tetragonal CdZnMg2Te4 (I-4) was studied in SCAN+rVV10, where its volume per atom equals 32.2 Å³ per atom.
tetragonal Ga2LuGe2 (I4/mmm) (lattice fixed to that of LaGa2Ge2) was studied in r²SCAN, where its ρλ along the c-axis equals 25.86 10⁻¹⁶ Ω m².
tetragonal PdMo8 (I4/mmm) was studied in HSE, where its D(E) averaged from about 0.2 eV below to about 0.2 eV above EF equals 0.689 states/eV per atom.
tetragonal TiCu4S4 (I-42m) was studied in SCAN (remark: doubtful: it includes the strain energy of another functional's geometry), where its formation energy equals -0.74 eV/atom.
Within PET-MAD-S 1.6+D3(BJ) (machine-learned potential), tetragonal GaAlCs2F8 (I4/mmm) is found to have an elastic-constant Debye temperature TD of 373.7 K.
Within vdW-DF3-opt1, orthorhombic MgHgSe2 (Pmc2_1) is found to have a volume per atom of 27.7 Å³ per atom.
Within GGA-PBEsol, trigonal AlGa2N2As (P3m1) (lattice fixed to that of Ga2AlN2P) (remark: without LO-TO splitting) is found to have a top zone-centre optical mode of 648 cm-1.
Within DFT-LDA, BaCa2Sb2 (P-3m1) is found to have a reciprocal of the direction-averaged inverse hole effective mass of 0.510 m0.